Mg8Sc15CrO32 (space group R-3m) by PBE0 => E_form -3.4 eV atom⁻¹
Cs8Sm7ScGe8Se32 (space group P1) by HSEsol => E_form -1.3 eV atom⁻¹
calcium fluoride (CaF2) (space group Fm-3m) by HSE06 => E_form -4.1 eV atom⁻¹ [measured: formation enthalpy = -1219.6 kJ/mol, or -4.2134 eV/atom (fluorite, 298.15 K)]
HfP2S6 (space group Fdd2) by HSE06 => E_form -0.8 eV atom⁻¹
SrLa8Hf15Ir16 (space group P-4m2) by PBEsol => E_form -0.7 eV atom⁻¹
ZrNb2Te6 (space group C2/m) by r2SCAN+D4 => E_form -0.7 eV atom⁻¹
Ca2LaHg3 (space group Cmmm) by r2SCAN => E_form -0.6 eV atom⁻¹
FeCo4Al (space group C2/m) by r2SCAN+rVV10 => E_form -0.2 eV atom⁻¹
Ba3V2O7 (space group I4/mmm) by HSE06 => E_form -2.8 eV atom⁻¹
CoSn3Ge8Te12 (space group P1) by r2SCAN => E_form 0.0 eV atom⁻¹
Zn16PO15 (space group Cm) by B3LYP => E_form -1.5 eV atom⁻¹
NiSi64 (space group P-43m), NSP calculation by r2SCAN+rVV10 => E_form 0.0 eV atom⁻¹
Sc2AgS (space group Cmcm) by r2SCAN => E_form -1.1 eV atom⁻¹
lithium diselenide (Li2Se2) (space group P63/mmc) by HSE06 => E_form -1.0 eV atom⁻¹
BiSb3Te6 (space group R3m) by r2SCAN+rVV10 => E_form -0.2 eV atom⁻¹
Au2Ga (space group Cmc21) by PBEsol => E_form -0.2 eV atom⁻¹
La2MgCu2 (space group P4/mbm) by r2SCAN => E_form -0.2 eV atom⁻¹
YOsB2 (space group Pnma) by r2SCAN => E_form -0.6 eV atom⁻¹
Cu9Al27As17PSe18 (space group Pmm2) by r2SCANh => E_form -0.7 eV atom⁻¹
NbWO5 (space group P-1), no spin by r2SCAN => E_form -2.5 eV atom⁻¹
Hf2Zr3Ti (space group P-6m2) by r2SCAN => E_form 0.0 eV atom⁻¹
AgInS2 (space group Pna21) by r2SCAN+rVV10 => E_form -0.6 eV atom⁻¹
calcium magnesium oxide (CaMgO2) (space group R-3m) by r2SCAN => E_form -3.0 eV atom⁻¹
Ag2InGaS4 (space group I-4) by r2SCAN+rVV10 => E_form -0.6 eV atom⁻¹